Simulation summary

- cubic TaCo₂ (Fd-3m, #227), opposite spins on successive (001) layers: r²SCAN D(E) averaged from about 0.2 eV below to about 0.2 eV above E_F 1.185 states/eV per atom, largest local spin magnetic moment μ_spin 1.235 Bohr magnetons